DFT results

compound, space group, system, method, result
tetragonal SiS2(110) slab, I-42d, t_film = 7.6 Å, PBE+D3, calculated band gap E_g 2.30 eV
RhCo, R-3m, "(11-20) surface, 7.8 Å film", PBEsol, density of states within about 0.2 eV of the Fermi energy 1.445 states/eV per atom; near-E_F spin polarization -24.64 %; maximum local spin moment 2.009 μB